First-principles data

| Crystal | Case | Method | Remark | Result |
|---|---|---|---|---|
| CH2C(CH2)O adsorbed on Cu(111) | - | rev-vdW-DF2 | this method missed its lab check | energy of formation from CH4(g), H2O(g) and H2(g) 3.61 eV |
| substitutional fluorine impurity (F_O) in amorphous In-Ga-Zn-O of composition In:Ga:Zn = 4:2:3 | E_F at the CB minimum, chemical potentials set to half the F2 and O2 energies, oxygen site previously 1.83 Å from Ga, 2.03 Å from Zn and 2.18 Å from In | r2SCAN meta-GGA | a learned potential made the glass; not checked against measurements; one site in one model; in a larger cell the conduction band may take its electrons | defect formation energy, q = -1 1.15 eV |
| N occupying the oxygen site in a-InGaZnO4 | O site originally coordinated by two Ga (1.85, 1.86 Å) and one Zn (2.11 Å), Fermi level at the CBM, referenced to ½N2 and ½O2 | HSE06 hybrid DFT | a learned potential made the glass; not checked against measurements, and a related check on crystals missed; one site in one model; includes a lasting rearrangement of the glass | defect formation energy, q = +1 5.16 eV |
| interstitial hydrogen near the interface between amorphous Al2O3 and the underlying amorphous SiO2 | depth of 0.3 Å in amorphous SiO2 from interface 2, 1 O neighbor(s) in charge state +1, 1 Al neighbor(s) in charge state -1, E_F = E_VBM of a-Al2O3, referenced to molecular H2 | r2SCAN meta-GGA | one site in one model; the H stays a proton, with its electrons on the stack's own atoms; not checked against measurements | formation energy (q = 0) 1.89 eV |